Calculations on scandium chromate (space group R3̄) with DFT-HSE06 yield a computed bandgap energy of 3.75 eV.
Calculations on La4AlN3 (space group I4mm) with DFT-r2SCAN yield an E_form of -1.25 eV/atom.
With r2SCAN+rVV10, we obtain for Nb₂CuF₁₄ (space group C2) a mass per unit volume of 3.49 g/cm^3, an energy above the lowest-energy combination of other phases of 73 meV/atom and a cohesive energy per atom of 4.47 eV/atom.
With DFT-r2SCAN, we obtain for ruthenium arsenide (space group Pm3̄m) a compression modulus of 212 GPa.
Calculations on SnTaGd₂C₂ (space group P6₃/mmc) with DFT-r2SCAN yield an average surface energy of the equilibrium crystal shape of 1.31 J m-2, a percentage of total facet area from the dominant form in the equilibrium morphology of 41 %, a particle flatness (Wulff model) of 1, an elongation of the equilibrium crystal habit of 1.25, a sphericity Ψ of the equilibrium particle shape of 0.92 and a formation energy of a 5 nm nanoparticle of -0.420 eV/atom.
With DFT-r2SCAN, we obtain for ThLi₈O₆ (space group R3̄) an elastic shear modulus of 55 GPa and a Young's modulus (Y) of 135 GPa.
Calculations on SnBe₂SiAs₄ (space group I4̄) with DFT-HSE06 yield a computed bandgap energy of 1.31 eV.
Calculations on a Re₃W₃V₂Zr₄(101̄1) slab (space group R3̄m) with DFT-r2SCAN yield a specific surface energy of 3.05 J m-2.